{"formula": "Zr2MoO6", "sg": "P-1", "xc": "r2SCAN+U", "mh* (25° from a) [m_e]": 1.3, "m* of holes at 23° from the normal to (001) [m_e]": 2.2, "hole mass 11° off the (010) normal [m_e]": 7.0}